Simulation summary

* Y$_{12}$Co$_{6}$Pd in Im-3, No. 204: r2SCAN meta-GGA Bader partial charge averaged over Y sites 1.22 e, Bader partial charge averaged over Co sites -1.82 e, Bader partial charge averaged over Pd sites -2.28 e
* CoRhSb$_{2}$ in P-3m1, No. 164: r2SCAN meta-GGA formation energy -0.27 eV atom⁻¹
* Zr$_{6}$CoPt$_{2}$ in Amm2, No. 38: r2SCAN meta-GGA reflectivity at 450 nm 54 %, reflectivity at 550 nm 57 %, reflectivity at 633 nm 57 %, reflectivity at 650 nm 57 %
* Zr$_{7}$Rh$_{2}$Pt$_{2}$ in Imm2, No. 44: r2SCAN meta-GGA 4d orbital population per Zr atom (occupied states) 3.0, DOS-weighted average of E − E$_{F}$ over occupied Zr 4d states -2.07 eV, 4d orbital population per Rh atom (occupied states) 8.3, DOS-weighted average of E − E$_{F}$ over occupied Rh 4d states -3.28 eV, 5d orbital population per Pt atom (occupied states) 8.8, DOS-weighted average of E − E$_{F}$ over occupied Pt 5d states -4.19 eV
* barium hexafluorohafnate (BaHfF$_{6}$) in Fm-3m, No. 225: r2SCAN meta-GGA energy separation between the two highest valence bands 0.00 eV
* Dy$_{4}$BIBr$_{4}$ in C2/m, No. 12: r2SCAN+rVV10 real part ε$_{1}$ of the complex permittivity for 633 nm light 6.5, imaginary dielectric function ε$_{2}$(633 nm) 3.7
* Co$_{3}$Ge in P6$_{3}$/mmc, No. 194: r2SCAN meta-GGA Im ε$_{inter}$ at ħω = 0.5 eV 69, Im ε$_{inter}$ at ħω = 0.75 eV 65, Im ε$_{inter}$ at ħω = 1 eV 41, Im ε$_{inter}$ at ħω = 1.25 eV 29, Im ε$_{inter}$ at ħω = 1.5 eV 23, Im ε$_{inter}$ at ħω = 2 eV 23
* ordered HfGe$_{0.5}$Si$_{0.5}$ in P2$_{1}$/m, No. 11: r2SCAN meta-GGA free-carrier plasma energy without interband screening 2.74 eV, minimum unscreened plasma energy over polarizations 2.58 eV, lowest plasmon excitation energy 18.65 eV, solar absorptivity of the opaque material 45 %, visible light transmission (VLT) through a 10 nm film 26 %, spectral width of the hyperbolic regime 0.00 eV
* Ti$_{4}$CrC$_{5}$ in R-3m, No. 166: r2SCAN meta-GGA magnetization M 0.00 μB/atom
* BaScCo$_{4}$P$_{4}$ in P4/mmm, No. 123: r2SCAN meta-GGA stiffness coefficient c$_{11}$ 224 GPa, stiffness coefficient c$_{12}$ 32.6 GPa, stiffness coefficient c$_{13}$ 77.7 GPa, stiffness coefficient c$_{33}$ 170 GPa, stiffness coefficient c$_{44}$ 72.0 GPa, stiffness coefficient c$_{66}$ 75.9 GPa
* Ca2BiIrO6 in P21/c: r2SCAN meta-GGA shortest Ir–O bond length 1.97 Å, shortest Bi–O bond length 2.28 Å, shortest Ca–O bond length 2.33 Å
* Cs(NH$_{3}$)OH in P2$_{1}$/c, No. 14: r2SCAN+rVV10 energy separation between the two highest valence bands 0.00 eV
* NiCu in Pnma, No. 62: r2SCAN meta-GGA formation energy 0.05 eV atom⁻¹
* PbPdF$_{4}$ in I4/mcm, No. 140: r2SCAN shifted to the HSE06 gap zero-frequency electronic refractive index 1.78, high-frequency relative permittivity 3.19, real refractive index (589 nm) 1.82, double refraction at long wavelengths 0.044, Δn at 589 nm 0.050, Abbe no. 28
* K$_{6}$GeBr$_{8}$ in R-3, No. 148: r2SCAN+rVV10 Bader partial charge averaged over K sites 0.84 e, Bader partial charge averaged over Ge sites 1.00 e, Bader partial charge averaged over Br sites -0.76 e
* Ca3OSe2 in C2/c: r2SCAN meta-GGA Bader partial charge averaged over Ca sites 1.51 e, Bader partial charge averaged over O sites -1.49 e, Bader partial charge averaged over Se sites -1.52 e
* NiAuSn$_{4}$ in P2$_{1}$/c, No. 14: r2SCAN meta-GGA calculated E$_{gap}$ with SO coupling 0.00 eV
* Cu$_{3}$ZrTe$_{4}$ in P-43m, No. 215: r2SCAN+rVV10 shortest Cu–Te bond length 2.63 Å, shortest Zr–Te bond length 2.75 Å
* Rh$_{5}$Ge$_{2}$As in Pbam, No. 55: r2SCAN meta-GGA free-carrier plasma energy without interband screening 2.27 eV, minimum unscreened plasma energy over polarizations 2.10 eV, lowest plasmon excitation energy 21.72 eV, solar absorptivity of the opaque material 44 %, visible light transmission (VLT) through a 10 nm film 21 %, spectral width of the hyperbolic regime 0.00 eV
* La$_{3}$CuAu$_{2}$ in Cmmm, No. 65: r2SCAN meta-GGA spectral width of the hyperbolic regime 0.00 eV, mean imaginary part of the interband dielectric function from 800 to 2500 nm 23
* Li$_{2}$(N$_{2}$H$_{4}$)(BH$_{4}$)$_{2}$ in P2$_{1}$2$_{1}$2$_{1}$, No. 19: HSE06 hybrid DFT calculated energy gap 7.74 eV
* CaSnSe$_{2}$ in P4/mmm, No. 123: HSE06 hybrid DFT calculated E$_{gap}$ with SO coupling 0.12 eV
* Y2CoS in Cmcm: r2SCAN meta-GGA volume per atom 21.4 Å^3/atom
* Y6C2TeS3 in C2/m: r2SCAN meta-GGA bulk elastic modulus 89 GPa